{"compound": "Ta2WS6", "space_group": "C2/m", "method": "r²SCAN+rVV10", "elastic stiffness C46 [GPa]": 16.8}
{"compound": "Mg2PtSi2", "space_group": "C2/m", "method": "r²SCAN", "elastic stiffness C46 [GPa]": 13.4}
{"compound": "Ba4SnP4", "space_group": "P42/nmc", "method": "r²SCAN+rVV10", "elastic stiffness C11 [GPa]": 67.7, "elastic stiffness C12 [GPa]": 36.4, "elastic stiffness C13 [GPa]": 29.3, "elastic stiffness C33 [GPa]": 65.8, "elastic stiffness C44 [GPa]": 17.9, "elastic stiffness C66 [GPa]": 32.5}
{"compound": "ScCuGa2", "space_group": "Cmcm", "method": "r²SCAN", "elastic stiffness C44 [GPa]": 58.6, "elastic stiffness C55 [GPa]": 96.1, "elastic stiffness C66 [GPa]": 48.2}
{"compound": "Pd8GaSi2", "space_group": "C2/m", "method": "r²SCAN", "elastic stiffness C44 [GPa]": 70.1, "elastic stiffness C55 [GPa]": 32.0, "elastic stiffness C66 [GPa]": 59.8, "elastic stiffness C15 [GPa]": -16.9, "elastic stiffness C25 [GPa]": 6.9, "elastic stiffness C35 [GPa]": -2.2}
{"compound": "Sc2MgSn3", "space_group": "C2/c", "method": "r²SCAN", "elastic stiffness C46 [GPa]": -11.2}
{"compound": "Fe2Ni6Rh", "space_group": "C2/m", "method": "r²SCAN", "elastic stiffness C46 [GPa]": 7.1}
{"compound": "Sc3TaPd12", "space_group": "P4/mmm", "method": "r²SCAN", "elastic stiffness C11 [GPa]": 254, "elastic stiffness C12 [GPa]": 132, "elastic stiffness C13 [GPa]": 135, "elastic stiffness C33 [GPa]": 249, "elastic stiffness C44 [GPa]": 98.9, "elastic stiffness C66 [GPa]": 104}
{"compound": "MnPd2Cu", "space_group": "P4/mmm", "method": "r²SCAN", "elastic stiffness C11 [GPa]": 220, "elastic stiffness C12 [GPa]": 99.4, "elastic stiffness C13 [GPa]": 145, "elastic stiffness C33 [GPa]": 186, "elastic stiffness C44 [GPa]": 97.5, "elastic stiffness C66 [GPa]": 66.8}
{"compound": "Y4ScRh5", "space_group": "P4/mmm", "method": "r²SCAN", "elastic stiffness C11 [GPa]": 171, "elastic stiffness C12 [GPa]": 89.2, "elastic stiffness C13 [GPa]": 103, "elastic stiffness C33 [GPa]": 169, "elastic stiffness C44 [GPa]": 39.9, "elastic stiffness C66 [GPa]": 39.0}
{"compound": "Na2AuP", "space_group": "Cmcm", "method": "r²SCAN", "elastic stiffness C11 [GPa]": 75.9, "elastic stiffness C12 [GPa]": 14.3, "elastic stiffness C13 [GPa]": 5.8, "elastic stiffness C22 [GPa]": 80.6, "elastic stiffness C23 [GPa]": 40.1, "elastic stiffness C33 [GPa]": 57.3}
{"compound": "C30H24Cl6N4O8Zn2", "space_group": "P-1", "method": "r²SCAN+rVV10", "elastic stiffness C45 [GPa]": -3.2, "elastic stiffness C46 [GPa]": 0.4, "elastic stiffness C56 [GPa]": -3.3}